| formula | space group | case | functional | remark | result |
|---|---|---|---|---|---|
| TlGa3Al4 | R-3m | - | GGA-PBEsol | doubtful | average nearest-neighbor distance 2.961 Å |
| Cu2Co | Fm-3m | (111) face, thickness t = 6.4 Å | GGA-PBE | doubtful: the cells may differ in a second way, such as a distortion that only some of them made, so their differences needn't come from the stated change | average nearest-neighbor distance 2.359 Å; film thickness measured between the outermost atomic centers 3.900 Å; shortest nearest-neighbor distance 2.345 Å |
| V4Ta | - | (110)-oriented slab, ≈8-Å-thick layer, film plane {321} in the underlying cubic frame | GGA-PBE | doubtful | average nearest-neighbor distance 2.441 Å |
| Cs3BrI2 | P4/mmm | (110) face, thickness t = 12.5 Å | GGA-PBEsol | - | average nearest-neighbor distance 3.730 Å; film thickness measured between the outermost atomic centers 9.577 Å; shortest nearest-neighbor distance 3.585 Å |
| PdTe2 | - | (10-10)-oriented slab, approximately 10 Å thick, with Se on the outermost Te sites | GGA-PBEsol | - | average nearest-neighbor distance 2.603 Å; out-of-plane distance between the outermost atoms 8.626 Å; d_NN between a substituted site and the rest of the film 2.542 Å |
| ZrCaNP | R3m | (11-20) face, thickness t = 7.1 Å | GGA-PBE | - | average nearest-neighbor distance 2.251 Å; film thickness measured between the outermost atomic centers 6.454 Å; shortest nearest-neighbor distance 2.015 Å |
| CeSi | Pnma | (010) face, thickness t = 3.8 Å | GGA-PBEsol | - | average nearest-neighbor distance 2.656 Å; film thickness measured between the outermost atomic centers 2.017 Å; shortest nearest-neighbor distance 2.360 Å |
| wurtzite CdTe | P63mc | (11-20) surface, 6.9 Å film | r²SCAN | - | average nearest-neighbor distance 2.787 Å; film thickness measured between the outermost atomic centers 4.986 Å; shortest nearest-neighbor distance 2.765 Å |
| Sc2AlN3 | C2/m | (100) surface, 13.8 Å film | GGA-PBEsol | - | average nearest-neighbor distance 2.066 Å; film thickness measured between the outermost atomic centers 12.30 Å; shortest nearest-neighbor distance 1.919 Å |
| Zr4Se4Te3S | - | atomically thin sheet | GGA-PBEsol | - | average nearest-neighbor distance 2.674 Å; out-of-plane distance between the outermost atoms 3.443 Å; lattice parameter along the a axis 7.541 Å; average distance between Te and its 3 nearest neighbours 2.903 Å; average distance between S and its 3 nearest neighbours 2.537 Å |
| MoTiPdSe6 | Cm | atomically thin sheet, N = 2 layers | PBE+D3(BJ) | - | average nearest-neighbor distance 2.512 Å; out-of-plane distance between the outermost atoms 9.912 Å; avg. interlayer spacing 6.014 Å |
| Ni2SrAs2 | - | (101)-oriented slab, roughly 8 angstroms thick, using the ordered phase's crystallographic axes, outermost arsenic atoms replaced by germanium | GGA-PBEsol | - | average nearest-neighbor distance 2.423 Å; out-of-plane distance between the outermost atoms 6.813 Å; d_NN between a substituted site and the rest of the film 2.264 Å |
| Ga2Se3 | P6_122 | (0001) face, thickness t = 16.0 Å | GGA-PBEsol | - | average nearest-neighbor distance 2.400 Å; film thickness measured between the outermost atomic centers 13.51 Å; shortest nearest-neighbor distance 2.360 Å |
| TaHfTe4 | P2/m | atomically thin sheet, 1 ML | PBE+D3(BJ) | - | average nearest-neighbor distance 2.819 Å; out-of-plane distance between the outermost atoms 3.664 Å; lattice parameter along the a axis 3.759 Å; b-axis length 6.524 Å |
| InAgTe2 | P-421m | (100) surface, 14.7 Å film | GGA-PBE | - | average nearest-neighbor distance 2.734 Å; film thickness measured between the outermost atomic centers 15.42 Å; shortest nearest-neighbor distance 2.656 Å |
| Al3As2Sb | P3m1 | (11-20) face, thickness t = 8.3 Å | GGA-PBEsol | - | average nearest-neighbor distance 2.479 Å; film thickness measured between the outermost atomic centers 7.257 Å; shortest nearest-neighbor distance 2.432 Å |
| NbTaP2 | Imm2 | (100) face, thickness t = 8.3 Å | GGA-PBE | - | average nearest-neighbor distance 2.478 Å; film thickness measured between the outermost atomic centers 6.695 Å; shortest nearest-neighbor distance 2.385 Å |
| AlCo2 | P-3m1 | (11-20) face, thickness t = 7.9 Å | GGA-PBEsol | - | average nearest-neighbor distance 2.374 Å; film thickness measured between the outermost atomic centers 6.213 Å; shortest nearest-neighbor distance 2.335 Å |
| ZnMgSSe | P3m1 | (11-20) face, thickness t = 4.1 Å | GGA-PBE | - | average nearest-neighbor distance 2.334 Å; film thickness measured between the outermost atomic centers 2.418 Å; shortest nearest-neighbor distance 2.280 Å |
| Sn2ZnPt | P-3m1 | (11-20) face, thickness t = 4.4 Å | GGA-PBE | - | average nearest-neighbor distance 2.644 Å; film thickness measured between the outermost atomic centers 2.961 Å; shortest nearest-neighbor distance 2.616 Å |
| AlGaO3 | R3c | (11-20) face, thickness t = 7.4 Å | GGA-PBE | - | average nearest-neighbor distance 1.858 Å; film thickness measured between the outermost atomic centers 6.953 Å; shortest nearest-neighbor distance 1.770 Å |
| TiGeSi | F222 | (110) face, thickness t = 6.4 Å | GGA-PBE | - | average nearest-neighbor distance 2.477 Å; film thickness measured between the outermost atomic centers 6.016 Å; shortest nearest-neighbor distance 2.426 Å |
| CdSb2 | Pna2_1 | (100) face, thickness t = 5.7 Å | r²SCAN | - | average nearest-neighbor distance 2.798 Å; film thickness measured between the outermost atomic centers 3.627 Å; shortest nearest-neighbor distance 2.794 Å |
| NbSiAs | P4/nmm | (100) face, thickness t = 8.7 Å | GGA-PBEsol | - | average nearest-neighbor distance 2.563 Å; film thickness measured between the outermost atomic centers 6.978 Å; shortest nearest-neighbor distance 2.439 Å |